First-principles data

According to DFT-HSE06, BaPdPt2O6 (Cmmm) has an energy of formation of -0.95 eV/atom. At the rVV10 level, ZrPbPtS6 (P3m1) shows an energy of formation of -0.74 eV/atom. At the DFT-HSE06 level, trigonal Ca2S3Sn (P-3m1) shows an energy of formation of -1.62 eV/atom. According to DFT-r2SCAN, tetragonal SiW2 (I4/mcm) has an energy of formation of -0.14 eV/atom.